Simulation summary

| Formula | Symmetry | System | Theory | Remark | Calculated minimum direct band gap [eV] |
|---|---|---|---|---|---|
| InAl4P5 | I-4 | - | TASK | - | 3.028 |
| rhombohedral SnCu$_{2}$Br$_{6}$ | R$\bar{3}$, No. 148 | - | r2SCAN+D3(BJ) | - | 0.448 |
| tetragonal Hg$_{2}$Cd$_{2}$SnSe$_{5}$ | I$\bar{4}$m2, No. 119 | - | SCAN0 | doubtful | 1.081 |
| In2PbCl6 | R3 | on the lattice of In2PbBr6 | DD-r2SCANH+SOC | - | 4.814 |